First-principles data

We ran LAK on r²SCAN geometries on a Ga atom (bonded to 5 O; 3.44 Å from the defect) at an O vacancy holding one H (charge +1; as H on metal; the missing O was bonded to 1 In and 2 Ga; nearest metals Ga at 2.1 Å, In at 2.5 Å, Ga at 2.6 Å, Ga at 3.2 Å and Ga at 3.4 Å) in amorphous 1:4:1 indium-gallium-zinc oxide (remark: such values missed their lab check; a learned potential made the glass; the sign means little, as η is near 1) and found that its C_Q(⁷¹Ga) is -15.3 MHz.

We ran r2SCAN meta-GGA on a Ga atom (bonded to 4 O; 3.40 Å from the defect) at an O vacancy with two H 3.9 and 4.1 Å away (charge 0; as two H on metals; the missing O was bonded to 3 Ga; the metals nearest to the vacant site are Ga at 2.1 Å, Ga at 2.1 Å, Ga at 2.8 Å, Ga at 2.9 Å and Ga at 2.9 Å) in amorphous In-Ga oxide (In:Ga = 1:5) (remark: such values missed their lab check; a learned potential made the glass; includes a lasting rearrangement of the glass) and found that its C_Q(⁷¹Ga) is -13.3 MHz and its electric-field-gradient (EFG) asymmetry η is 0.05.

When a Ga atom (bonded to 5 O; 3.85 Å from the defect) at an O vacancy (charge +2; the missing O was bonded to 3 Ga; nearest metals Ga at 2.3 Å, Ga at 2.3 Å, Ga at 2.9 Å, Ga at 3.0 Å and Zn at 3.3 Å) in non-crystalline Ga-Zn oxide of metal composition Ga:Zn = 5:1 is calculated with HSE06 on r²SCAN geometries (remark: such values missed their lab check; a learned potential made the glass; includes a lasting rearrangement of the glass; the sign means little, as η is near 1), the C_Q(⁷¹Ga) is 7.7 MHz.

When a Ga atom (bonded to 4 O at 1.81 to 1.87 Å) in amorphous Ga2O3 (defect-free, quenched sample 8) is calculated with HSE06 on r²SCAN geometries (remark: such values missed their lab check; a learned potential made the glass), the C_Q(⁷¹Ga) is 16.3 MHz.